{"compound": "a-HfO₂/ML-WS₂", "system": "S atom (bonded to 3 W at 2.37 Å; 3.2 Å from the defect's centre; 1.4 Å into the monolayer WS2 from the other interface) at an S vacancy (charge 0; 1.5 Å into the monolayer WS2 from the interface) in a stack", "method": "r²SCAN ΔSCF on HSE06+D3(BJ) geometries", "remark": "atoms' shifts narrowly missed their lab check; one small model of the interface", "core-level S 2p binding-energy shift (relative to the same atom without the defect) [eV]": -0.07}
{"compound": "amorphous Al2O3 on monolayer MoS2", "system": "S atom (bonded to 3 Mo at 2.36 to 2.37 Å; 3.2 Å from the defect's centre; 1.4 Å into the monolayer MoS2 from the other interface) at an S vacancy (charge -2; spin moment 2 μB; 1.6 Å into the monolayer MoS2 from the interface) in a stack", "method": "r²SCAN ΔSCF on HSE06+D3(BJ) geometries", "remark": "atoms' shifts narrowly missed their lab check; one small model of the interface; the mean of any spin-split line", "core-level S 2p binding-energy shift (relative to the mean line inside the monolayer MoS2 without the defect) [eV]": -0.99}